At the r²SCAN+rVV10 level, Ag₃SeF₂ (Immm) shows a total magnetic moment per atom of 0.00 μ_B/atom.

At the r2SCAN level, interstitial He in D022 TiAl3 (I4/mmm) shows a binding energy of an extra helium atom to the host lattice of -3.47 eV, a partial atomic volume of a single added He atom of 8.4 Å^3 and a net spin moment change of the simulation cell after inserting one helium atom of 0.00 μB.

At the vdW-DF-cx level, PbGe4Te4Se (R3m) shows a total magnetic moment per atom of 0.00 μ_B/atom.

At the r2SCAN level, the (001) surface of Cu16NiFe7Sn8Se32 (Cm) shows a γ_surf of 0.39 J m-2.

At the r2SCAN level, DyFe₂Al (P3̄m1) shows a density of 7.49 g/cc, an energy above the lowest-energy combination of other phases of 60 meV per atom and a DOS(EF) of 0.54 per eV per atom.

According to r2SCAN, ZrMoMn (Imma) has a volume of 16.9 Å³ per atom.

According to r2SCAN, Sc₃Au₅ (P4/mmm) has a total magnetic moment per atom of 0.00 μ_B/atom.

At the HSE06 level, CaPb3Te4 (R-3m) shows a calculated smallest direct gap of 1.47 eV and a calculated band gap including spin-orbit coupling of 0.53 eV.

According to r2SCAN, YZr₃N (Pmn2₁) has an incompressibility of 91 GPa.

At the r²SCAN with spin-orbit coupling, by independent particles and with the shift to HSE06's gap, at long wavelengths level, Ag₂HgGeSe₂S₂ (C2) (gap: HSE06, wavelength: 589, thickness: 500) shows an independent-particle refractive index with SOC in the long-wavelength limit of 2.84 and a static-limit birefringence Δn(0) at the independent-particle level (SOC included) of 0.050.

At the an optimally tuned hybrid (PBE-based) level, TiSn4O10 (P-1) shows an optimally tuned short-range exact-exchange fraction of 24.1 % and a mean-square spread of the Wannier orbital chosen for optimal tuning of 0.93 Å².

At the r2SCAN level, scandium(III) selenite (P6₃/m) shows a shear modulus G of 13 GPa and a modulus of elasticity of 31 GPa.

According to HSE06, YSc₂N₃ (P3̄m1) has a calculated E_gap of 0.91 eV.

According to r²SCAN+rVV10, MnGe₃S₈F₄₈ (C2/m) has a density of 2.88 g/cc, an energy above the lowest-energy combination of other phases of 14 meV per atom and a cohesive energy Ec of 3.48 eV/atom.

According to r2SCAN, CuAs₂ (P2₁/c) has a total magnetic moment per atom of 0.00 μ_B/atom.

According to r2SCAN, Sr₃Mg₂In₉ (Immm) has a density of 5.79 g/cc, an energy above the lowest-energy combination of other phases of 13 meV per atom, a cohesive energy Ec of 2.61 eV/atom and a DOS(EF) of 0.40 per eV per atom.